{"formula": "tetragonal ScMo2In4", "sg": "I4/mmm", "xc": "HSE06 hybrid DFT", "incompressibility [GPa]": 122}
{"formula": "triclinic Sn3Ge3Si8", "sg": "P1", "case": "neutral point defect Ge_{Si} (site 2 of 8), 42-atom cell", "xc": "HSE06 hybrid DFT", "DOS within ~0.4 eV of EF [states/eV per atom]": 0.017}